{"formula": "rhombohedral cadmium metastannate", "case": "Mn dopant on a Sn site (Mn_Sn), 1 in 8", "xc": "PBEsol+U", "total spin moment per cell [μ_B]": 3, "largest local magnetic moment (spin contribution) [μ_B]": 3.151}